Computed values

formula, space group, functional, calculated least direct gap [eV]
ZrAuIn, F-43m, DFT-HSE06, 0.89
orthorhombic SrAg2SnSe4, "I222, orthorhombic", DFT-HSE06, 1.02
tetragonal Cd4OF6, "P4_2/nmc, tetragonal", DFT-r2SCAN, 2.52
orthorhombic Ba2MnSe3, "Pnma, orthorhombic", DFT-HSE06, 2.53